Calculated properties

a-InGaZnO (In:Ga:Zn = 1:3:6), Zn atom (neighbours O at 1.89, 1.90 and 1.98 Å; nearest metal Ga at 2.71 Å; 2.4 Å from the defect) at an O vacancy (charge +2; the missing O was bonded to 1 Ga and 3 Zn; nearest metals Zn at 1.9 Å, Zn at 2.4 Å, Ga at 2.8 Å, Zn at 3.0 Å and Zn at 3.1 Å)
functional: r2SCAN meta-GGA
remark: not checked against measurements; a learned potential made the glass; without the cell's charged background, about 0.2 eV higher per unit of positive charge; with the core hole its sign may differ
initial-state Zn 1s binding energy relative to the average for zinc in the defect-free film: 0.68 eV
initial-state zinc 1s core-electron binding energy minus that of the same atom without the defect: 0.79 eV

amorphous In-Ga-Zn oxide (In:Ga:Zn = 3:1:2), O atom (bonded to 1 In, 1 Ga and 1 Zn; 2.85 Å from the defect) at interstitial H (charge +1; as a hydroxyl; nearest metals Zn at 2.2 Å, Ga at 2.5 Å, In at 2.6 Å, In at 2.9 Å and In at 2.9 Å)
functional: r2SCAN meta-GGA
remark: such values missed their lab check; a learned potential made the glass
C_Q(¹⁷O): 4.82 MHz
η_Q: 0.43

amorphous SiO2 after drying, with exposed, strained Si and a free OH coverage of 1.4 per nm², SiHCl3 adsorbed, simulation cell cross-section 1.45 nm²
functional: r2SCAN+rVV10
remark: one patch of a glass that a learned potential made; the slab has a lower form
Δμ per cell on adsorption (positive for positive end outward): 0.08 e Å
zero-point vibrational energy correction to E_ads: 0.01 eV
entropy change upon adsorption within the harmonic approximation, T = 250 °C, p = 1 bar: -152 J/(mol K)

gaseous GeH3(SMe), name: (methanethiolato)germane
functional: PBE0-D3(BJ)//ωB97X-D3(BJ)
remark: not checked against measurements
VIE: 8.86 eV
adiabatic ionization energy (AIE): 8.60 eV

reaction CoO(Cp)* → Co(Cp)* + O* on Co(0001)
functional: rev-vdW-DF2
remark: this method missed its lab check; the barrier may be too low, as DFT didn't follow the whole path; the barrier may be far too high, as the path may not begin at the reactant's lowest pose
E_a from the adsorbed reactant: 0.75 eV

m-ZrO2, Ru_Zr, minimum-energy configuration at every charge state
functional: r2SCAN meta-GGA
remark: not checked against measurements
V_rel (q = -1, E_F = VBM): 0.5 Å³
relaxation volume for q = -1, E_F at the CBM: 0.4 Å³

GaInZnO4 in R3m, #160, Sn_Ga, modeled as ordered, q = +1 defects at 1E20/cm³, no phonon scattering by electrons or holes
functional: PBEsol (partly with r2SCAN force constants) + T-matrix and Boltzmann transport
remark: the same calculation in r2SCAN missed its lab check on dopants that give free carriers; the defect's scattering is probably a little low; the real, disordered material conducts heat much less well
in-plane (⊥ c) lattice thermal conductivity at 300 K: 23.6 W m⁻¹ K⁻¹
phonon thermal conductivity parallel to the c-axis at T = 300 K: 17.9 W m⁻¹ K⁻¹

a-InGaZnO (In:Ga:Zn = 2:1:2), O atom (bonded to 4 In; 3.21 Å from the defect) at interstitial H (charge +1; as a hydroxyl; nearest metals Zn at 2.5 Å, Zn at 2.5 Å, Zn at 2.5 Å, In at 2.6 Å and In at 2.7 Å)
functional: HSE06 on r2SCAN geometries
remark: such values missed their lab check; a learned potential made the glass; the structure isn't a minimum in HSE06
C_Q(¹⁷O): -2.83 MHz

Ru (0001), bare, reaction MoO2Cl2 → MoO2Cl* + Cl* at a full inhibitor layer of pyridine (bound by pyridine → pyridine*; 2.5 per nm²), less one molecule per cell,, simulation cell cross-section 1.57 nm²
functional: rev-vdW-DF2//r2SCAN+rVV10
remark: not checked against measurements
reaction energy from the separated reactants to the adsorbed products: -3.57 eV

conversion of surface-bound cyclo[CCHCH(O)CH2CH2CH] to cyclo[CCCH2CH2CH(O)CH] by O adatoms, with OH* as co-product, on W(110)
functional: harmonic transition-state theory on optB88-vdW//rev-vdW-DF2
remark: the same calculation in rev-vdW-DF2 missed its lab check on barriers
log10 of the forward rate coefficient in s⁻¹ per surface site at 200 °C, for unit coverages of the reactants: 1.9
log10 of the forward rate coefficient in s⁻¹ per surface site at 300 °C, for unit coverages of the reactants: 3.9
log10 of the forward rate coefficient in s⁻¹ per surface site at 400 °C, for unit coverages of the reactants: 5.3
log10 k_b (s⁻¹ per site, unit coverages) at 300 °C: 7.4

HfCp(NMe2)3 adsorbed on Mo(110), with half a layer of O in threefold hollows (2×1), molecular adsorbate, areal density 0.89 nm⁻²
functional: rev-vdW-DF2
remark: at best metastable, as a reacted form is lower in r2SCAN+rVV10
min. d(Hf–O), adsorbate Hf to surface O: 2.19 angstrom

amorphous Si3N4 with surface densities of 4.3 NH2 and 4.3 NH per nm², reaction N-H* + Ti(NMe2)4 → N-Ti(NMe2)3* + HNMe2 (Ti(NMe2)4 = tetrakis(dimethylamido)titanium) at a full inhibitor layer of acetylacetone (enol) (bound by Hacac + NH2* → C5H7O2* + NH3; 3.4 per nm²), less one molecule per cell,, simulation cell cross-section 1.16 nm²
functional: ωB97M-V//r2SCAN+rVV10
remark: not checked against measurements; its edge-sharing tetrahedra may be unusually reactive; one patch of a glass that a learned potential made; the slab has a lower form
reaction energy from the separated reactants to the adsorbed products: 1.28 eV
reaction energy from the separated reactants to the separated products: 0.31 eV

gas-phase reaction AlCl3 + CH3OH → Al(CH3O)Cl2 + HCl
functional: CCSD(T)//ωB97X-D3(BJ)
ΔH_rxn at 298 K: 13.0 kJ/mol

bixbyite In2O3, N_O, q = 0, S = 1/2, approximately C1 symmetry
functional: HSE06 hybrid DFT
net unpaired spin on all indium atoms combined: 0.00 electrons
net unpaired spin on all nitrogen atoms combined: 0.83 electrons
net unpaired spin on all oxygen atoms combined: 0.17 electrons

bare Si(001)-2×1, band of the bend of SiH bonded to C and two Si (the lower in wavenumber of 2 such; one mode per cell) at the reacting site after the step SiH4(g) → SiH3* + H* (at the two atoms of one dimer (bare Si and bare C)), supercell cross-section 2.4 nm²
functional: DFT (PBEsol)
remark: not checked against measurements; the product may have lower forms
IR intensity per cell from the dynamic dipole normal to the surface: 0.0 km/mol

Ir in Fm-3m, #225, Ru replacing Ir at the peak of the γ-surface path for a 1/6[11-2] displacement on (111)
functional: r2SCAN meta-GGA
Q_Bader(Ru), site nearest the fault plane: 0.36 e
nearest-neighbor distance of Ru on the site nearest the fault plane: 2.675 angstrom
Bader charge of Ru far from the fault: 0.38 e
d_NN(Ru) far from the fault: 2.707 angstrom
ΔV_rel at a site remote from the fault plane: -0.7 Å³

Br + La system (two neutral atoms in free space), zero of energy at infinitely separated atoms, lowest electronic state obtained
functional: scalar-relativistic r2SCAN
remark: not checked against measurements
interaction potential at an internuclear distance of 0.7 Å: 944.4 eV
interaction potential at an internuclear distance of 0.8 Å: 568.9 eV
interaction potential at an internuclear distance of 0.9 Å: 360.0 eV
interaction potential at an internuclear distance of 1 Å: 238.6 eV

substrate-free HfO2 film with a thickness of 5 cation layers, cut parallel to the (111) plane of the polar Pca21 crystal, c-axis polarization, substitution of 2 F for one O on both sides of the slab (2 per side, cell area 45 Å²)
functional: r2SCAN+rVV10
remark: not checked against measurements; it may have no barrier to the lower form; only metastable
average M–O_4c bond length on the positive polar face: 2.19 angstrom
average q_Bader of O bound to 4 cations (P+ face): -1.34 e

amorphous fluorinated silicon oxide (SiOF) with 7 at.% fluorine (simulation cell Si36F8O68), reaction Si-O + HCl → Si-Cl + H-O of one molecule with one Si-O bond, at one 1.62 Å bond picked for a low product, with the attacked Si bonded to 1 F and 3 O, and the leaving O to 2 Si at an angle of 135° to the bond
functional: PBE0-D3(BJ) on r2SCAN+rVV10 geometries
remark: the glass is a bond-switching model
theoretical HOMO–LUMO gap at Γ of the initial molecule-free cell: 8.41 eV
theoretical reactant-state energy gap of the cell at the Gamma point (molecule alongside): 7.90 eV
theoretical zone-center band gap of the transition-state supercell: 7.24 eV
theoretical band gap E_g of the simulation cell (Γ point, product): 8.39 eV

Zr substituting for Ni at the Σ9 (221)[1-10] symmetric tilt grain boundary in CsCl-type NiAl, one Zr atom per 0.25 nm² of boundary, pulled along its normal at 0 K with the lateral lattice held, 56-site bicrystal 4.0 Å across at its narrowest with boundaries 14 Å apart, strain counted from the clean bicrystal's length, tension positive
functional: r2SCAN meta-GGA
remark: a lower structure of the boundary may exist
σ_nn(ε = 15.75%): 11.5 GPa
σ_nn(ε = 16.5%): 11.8 GPa
σ_nn(ε = 18%): 11.5 GPa

*CH3CHCHC → *CH2CHCHC + *H on the Al/Ir-terminated IrAl(110) facet
functional: optB88-vdW//rev-vdW-DF2
remark: not checked against measurements
reaction energy with each species adsorbed separately: -0.24 eV

gaseous CaF⁻, singlet, anion of: calcium monofluoride
functional: ωB97X-D3(BJ)
net Hirshfeld charge on the Ca atom: -0.48 e
net Hirshfeld charge on the F atom: -0.52 e

TiSi2 in Fddd, #70, freestanding [001]-oriented nanowire, 0.79 nm in diameter,, bulk lattice parameters ordered a < b < c, periodic unit Ti10Si20 with 30 atoms
functional: PBEsol on rescaled r2SCAN geometries
remark: this method missed its lab check on elements' work functions; partly reconstructed from the ideal cut; counted from a Fermi level inside its gap
workfunction ϕ: 3.98 eV

gas-phase reaction Ge2H6 → GeH(GeH3) + H2
functional: PBE0-D3(BJ)
remark: not checked against measurements
enthalpy of reaction at 298 K: 165.3 kJ/mol
reaction entropy at a temperature of 298 K and a pressure of 1 bar: 142 J/(mol K)

transition state in the aqueous cleavage of the Si-Si bond of SiH(SiH3)(OH)-SiH3 (a cluster model of silicon) by H3PO4, 3 further explicit waters, etchant at 1 mol/L, direct path with no adduct; at this point: Si-O forms, Si-Si breaks and 2 H transfers
functional: B3LYP-D4/C-PCM
distance between the central Si and the leaving Si: 3.457 angstrom
magnitude of the imaginary wavenumber: 60 cm-1
forming Si–O bond distance: 1.695 angstrom
attack angle relative to the bond to the leaving group: 170 °

wurtzite GaN in P63mc, #186, As_Ga, total magnetic moment 0 μB for q = +2 and 1 μB for q = +1
functional: DD-r2SCAN
remark: one charge is never the lowest (negative U)
total mass-weighted distortion ΔQ (+2/+1): 2.21 amu^½ Å
max. atomic displacement, +2/+1: 0.39 angstrom

gas-phase reaction Rh(acac)(C2H4)2 + NH3 → Rh(NH2)(C2H4)2 + Hacac, acac: acetylacetonato
functional: CCSD(T)//PBE0-D3(BJ)
remark: not checked against measurements
enthalpy of reaction at 298 K: 174.2 kJ/mol

bare Cu(111), reaction [C4H9S]* + HfCl4 → Cl* + [C4H9S]HfCl3 at a full inhibitor layer of butanethiol (bound by BuSH → C4H9S* + ½ H2; 6.1 per nm²), less one molecule per cell,, 1.48 nm² cell
functional: r2SCAN+rVV10
remark: not checked against measurements; the separated products may be too high
reaction energy from the separated reactants to the separated products: 0.91 eV

first transition state in the aqueous cleavage of the Si-O bond of SiH(OH)2-OSiH3 (a cluster model of hydrogen silsesquioxane) by water (helped by H3PO4), 3 further explicit waters, etchant at 1 mol/L, associative path; at this point: Si-O forms
functional: B3LYP-D4/C-PCM
Si(central)–O(leaving) bond length: 1.669 angstrom
magnitude of the imaginary wavenumber: 104 cm-1
forming Si–O bond distance: 2.364 angstrom
attack angle relative to the bond to the leaving group: 177 °

V_O defect in the interface region of a-HfO2 on a-InGa3Zn2O8, interface 1, depth 0.2 Å into a-HfO2, CN(Hf) = 2, CN(In) = 1
functional: TASK
remark: one site in one model; shallow levels aren't counted; includes a wider rearrangement of the stack; a lower structure may be missing
charge state stable throughout the band gap of amorphous InGa3Zn2O8: 2 e

V_O + 2 F near the a-SiO2/a-InGaZnO4 interface, in the amorphous SiO2, 5.6 Å away from interface 1
functional: HISS
remark: one site in one model; shallow levels aren't counted; the defect moves or rebonds away from this site
stable charge state at the a-InGaZnO4 VBM: 2 e
most stable charge state when E_F lies at the CBM of a-InGaZnO4: 0.00 e

aqueous cleavage of the Si-O bond of Si(OSi(OH)3)2(OH)-OSi(OH)3 (a cluster model of SiO2) by acid hydrolysis with H3O⁺, associative attack at 1 molar etchant, with 3 more water molecules included explicitly
functional: LC-ωPBE-D3(BJ)/SMD//B3LYP-D4
remark: this method missed its lab check; in ωB97M-V/SMD it lies below a neighboring minimum, so is no barrier from that side; probably too high, as the hydronium must stay beside the bond
ΔG of TS2 vs. separated reactants (H transfer, 25 °C): 90.3 kJ/mol